Simulation summary

At the r2SCAN meta-GGA level, rubidium beryllium fluoride (RbBeF₃) (P2₁2₁2₁) shows a heat of formation of -3.38 eV atom⁻¹.

At the HSE06 hybrid DFT level, a neutral Hf-on-Au antisite in HfPdAu2 (Pmmn) (32-atom cell, from the pure elements) (remark: doubtful: it includes the strain energy of another functional's geometry) shows a defect formation energy of 0.91 eV.

At the r2SCAN+SOC level, P_{As} in a sheet of SnAsTe₃ (1 out of 7) (remark: doubtful: the cells may differ in a second way, such as a distortion that only some of them made, so their differences needn't come from the stated change) shows an electronic density of states near the Fermi level (within about 0.4 eV) of 0.388 states/eV per atom.

At the r2SCAN meta-GGA level, As_{Se} (site 7 of 8) in tantalum molybdenum selenide (TaMo₃Se₈) (Pm) (6.25% As doping) (remark: doubtful: the average over energy may be far from the value at the Fermi level itself, and can even change the other way) shows an electronic density of states near the Fermi level (within about 0.4 eV) of 0.340 states/eV per atom.

At the rev-vdW-DF2 level, the (010) surface of SnSi6C (Cm) (3.6 Å film) shows an EA of 4.38 eV.

At the HSE06+D3(BJ) level, neutral Seᵢ in ZrHf₄Se₆Te₄ (P3m1) (45-atom supercell, referenced to the pure elements) (remark: doubtful: it includes the strain energy of another functional's geometry) shows a defect formation energy of 1.01 eV.

According to HSE06 hybrid DFT, Zn₇Ga₃ intermetallic (P1̄) (remark: doubtful: it includes the strain energy of another functional's geometry) has a heat of formation of 0.05 eV atom⁻¹.

According to DD-r2SCANH, Ba substituting for Y in perovskite YGaO3 (Pnma) (1 in 8) has a calculated largest Eg near the Fermi energy of 4.989 eV, a calculated energy gap between occupied and unoccupied states of 0.957 eV, a net magnetic moment of the simulation cell (spin only) of 1 μB and a largest atomic spin magnetic moment of 0.303 μB.

According to r2SCAN meta-GGA, neutral V_{C} (site 1 of 4) in zirconium tantalum carbide (Zr₃Ta₄C₇) (P1̄) (periodic cell with 42 atoms) has an electronic density of states near the Fermi level (within about 0.4 eV) of 0.228 states/eV per atom.

According to HSEsol, La₃Pd₆Zn₂Al intermetallic (P3̄m1) has an electronic density of states near the Fermi level (within about 0.4 eV) of 0.404 states/eV per atom.

According to r2SCAN+SOC, As_{Sn} in Y₅Sn₃ intermetallic (P6₃/mcm) (1 out of 12) (remark: doubtful: it includes the strain energy of another functional's geometry) has a ΔE_sub of -0.88 eV.

At the HSE03 level, indium gallium selenide (InGaSe₃) (C2/m) shows a calculated lowest direct band-gap energy E_dir of 1.330 eV and a hole effective mass mh* harmonically averaged over directions of 0.773 m_0.